compound	system	theory	result
fourth transition state in the aqueous cleavage of the Ge-O bond of Ge(OH)3-OGe(OH)3 (a cluster model of GeO2) by water	3 further explicit waters, in pure water, associative path; at this point: Ge-O breaks	B3LYP-D4/C-PCM	Ge–O distance to the leaving group 2.386 angstrom; imaginary frequency magnitude 78 cm⁻¹
second transition state for Ge–O bond cleavage in the GeO₂ cluster model GeCl₂(OH)-OGeH₃ by HF and H₃O⁺ in aqueous solution	3 further explicit waters, etchant at 1 mol/L, its parts already together, associative path; at this point: H transfer	B3LYP-D4/C-PCM	Ge–O distance to the leaving group 1.819 angstrom; imaginary frequency magnitude 547 cm⁻¹
second transition state in the aqueous cleavage of the Ge-O bond of Ge(OH)2F-OSiH3 (a cluster model of SiGe's oxide) by HF with H3O⁺	3 further explicit waters, etchant at 1 mol/L, its parts already together, associative path; at this point: H transfer	B3LYP-D4/C-PCM	Ge–O distance to the leaving group 1.793 angstrom; imaginary frequency magnitude 441 cm⁻¹
first intermediate in the aqueous cleavage of the Ge-O bond of Ge(OH)3-OGeH3 (a cluster model of GeO2) by H2O2 (keeping its O-O bond)	3 further explicit waters, etchant at 1 mol/L, associative path; at this point: adduct	B3LYP-D4/C-PCM	Ge–O distance to the leaving group 1.775 angstrom